Cu3Sb in No. 194 by HSE06 -> calculated band gap Eg 0.00 eV
(NH4)2C4O4 in P21/c by r²SCAN+rVV10 -> N 2p PDOS per atom integrated over occupied states 4.2, occupied N 2p band centre relative to the VBM -8.17 eV